First-principles data

rhombohedral Cu4S2SeTe (R3m)
functional: DFT (PBE)
density: 5.396 g/cm3
mean NN distance: 2.312 Å
a-axis length: 3.810 Å
c-axis lattice parameter: 38.54 Å
average distance from the Cu site to its 4 nearest neighbors: 2.371 Å